Formula  System  Theory  Remark  Result
vacancy-compensated Mg-doped Hf0.5Zr0.5O2 (monoclinic, P21/c) with 3.12% Mg on cation sites and 1.56% vacancies on O sites  epitaxial constraint: polar phase (001), biaxial strain +3%, orientation of lowest energy for this phase, 1 SQS, Zr16Hf15MgO63  r2SCAN+rVV10  -  ECN of O 3.4; average bond distance of O to its bonded neighbors 2.138 Å
amorphous In-Ga-O with In:Ga = 1:1  O atom (bonded to 3 In and 1 Ga; 3.84 Å from the defect) at interstitial H (charge +1; as a hydroxyl; nearest metals In at 2.6 Å, In at 2.7 Å, Ga at 2.8 Å, In at 2.8 Å and Ga at 2.9 Å)  LAK on r2SCAN geometries  such values missed their lab check; a learned potential made the glass  ¹⁷O quadrupole coupling C_Q (eQV_zz/h) 2.25 MHz